diamond C(111) (θ_F = ⅔ ML, θ_H = ⅓ ML) under an applied strain of −1.7%
functional: DFT (PBEsol)
remark: counted from the hydrogen-terminated face
Δ(surface stress): -1.26 N/m

Si(111) terminated with 2/3 F and 1/3 N under +3% strain
functional: our DFT code (LDA)
remark: counted from the hydrogen-terminated face
Δ(surface stress): 4.44 N/m

⅔ Br + ⅓ H on Ge(111) at +0.5% strain
functional: VASP (PBE)
remark: counted from the hydrogen-terminated face
Δ(surface stress): -0.432 N/m